First-principles data

pristine Cu(111) compared to a-SiO2 with a surface OH density of 4.1 per nm², initial uptake of Hf(NO3)4 after the inhibitor aniline (100 Pa; a layer with a one-molecule gap in each cell wherever it stays), precursor pressure at the surface 10 Pa | transition-state theory on optB88-vdW//r2SCAN+rVV10 (no better than guessing on published processes) (remark: r2SCAN+rVV10 missed its lab check on sticking probabilities; first steps on ideal surfaces, not a film's selectivity; one patch of a glass that a learned potential made; the slab has a lower form; this approach missed its lab check on selectivity; uptake on Cu(111) is rough) | log10 of the uptake rate on Cu(111) over that on SiO2 (250 °C) 2.4 | log10 of the uptake rate on Cu(111) over that on SiO2 (350 °C) 3.0